[DFT-r2SCAN] YScSe3 (Cmcm): electronic permittivity by r2SCAN = 8.95
[DFT-r2SCAN] trigonal Be2CaAs2 (P-3m1, #164): electronic permittivity by r2SCAN = 9.11
[DFT-r2SCAN] monoclinic V3AgO8 (P21/m, #11): electronic permittivity by r2SCAN = 6.12
[DFT-r2SCAN] cubic CdSr3O4 (Pm-3m, #221): electronic permittivity by r2SCAN = 4.41
[DFT-r2SCAN] monoclinic CdAg2SiSe3S (Cm, #8): electronic permittivity by r2SCAN = 6.81
[DFT-r2SCAN] orthorhombic GaY3O6 (Cmc21, #36): electronic permittivity by r2SCAN = 3.85
[DFT-r2SCAN] Cu2ZnGeSe2S2 (Pmn21): electronic permittivity by r2SCAN = 8.73
[DFT-r2SCAN] LiSrBi (Pnma): electronic permittivity by r2SCAN = 9.95
[DFT-r2SCAN] orthorhombic PtLi2O2 (Immm, #71): electronic permittivity by r2SCAN = 4.99
[DFT-r2SCAN] rhombohedral Sr3ScB3O9 (R-3, #148): electronic permittivity by r2SCAN = 3.15
[DFT-r2SCAN] orthorhombic SnTi3O8 (Immm, #71): electronic permittivity by r2SCAN = 6.05
[DFT-r2SCAN] orthorhombic Sc2Ba2O5 (Ima2, #46): electronic permittivity by r2SCAN = 3.98
[DFT-r2SCAN] AuPO4 (C2/c): electronic permittivity by r2SCAN = 4.00
[DFT-r2SCAN] cubic Be4TeO7 (F-43m, #216): electronic permittivity by r2SCAN = 3.13
[DFT-r2SCAN] MgZnS2 (Pna21): electronic permittivity by r2SCAN = 4.49
[DFT-r2SCAN] orthorhombic LiNaTe (Pnma, #62): electronic permittivity by r2SCAN = 4.79
[DFT-r2SCAN] tetragonal GaAg2BSe4 (I-4, #82): electronic permittivity by r2SCAN = 7.96
[DFT-r2SCAN] wolframite indium niobate: electronic permittivity by r2SCAN = 4.80
[DFT-r2SCAN] orthorhombic NbTiBiO6 (Pna21, #33): electronic permittivity by r2SCAN = 6.56
[DFT-r2SCAN] orthorhombic InScSe3 (Cmc21, #36): electronic permittivity by r2SCAN = 8.12
[DFT-r2SCAN] orthorhombic ZnCdMg2S4 (Pmn21, #31): electronic permittivity by r2SCAN = 4.50
[DFT-r2SCAN] monoclinic Al2Cu2SeS3 (C2, #5): electronic permittivity by r2SCAN = 6.23
[DFT-r2SCAN] wurtzite-stannite Cu2CdGeS4 (Pmn21): electronic permittivity by r2SCAN = 7.85
[DFT-r2SCAN] Ag2ZnSiSeS3 (Cm): electronic permittivity by r2SCAN = 6.22
[DFT-r2SCAN] calcite-type gallium borate: electronic permittivity by r2SCAN = 3.46
[DFT-r2SCAN] trigonal TiLi2N2 (P-3m1, #164): electronic permittivity by r2SCAN = 8.83
[DFT-r2SCAN] CuZn3InS5 (P1): electronic permittivity by r2SCAN = 6.23
[DFT-r2SCAN] Mg2HgCdS4 (I-42m): electronic permittivity by r2SCAN = 5.01
[DFT-r2SCAN] monoclinic SnSr4N4 (C2/c, #15): electronic permittivity by r2SCAN = 5.83
[DFT-r2SCAN] trigonal holmium oxysulfide (Ho2O2S) (P-3m1, #164): electronic permittivity by r2SCAN = 4.77
[DFT-r2SCAN] Ag2AlBS4 (I-4): electronic permittivity by r2SCAN = 6.09
[DFT-r2SCAN] orthorhombic AlZn2NaS4 (Pmn21, #31): electronic permittivity by r2SCAN = 4.53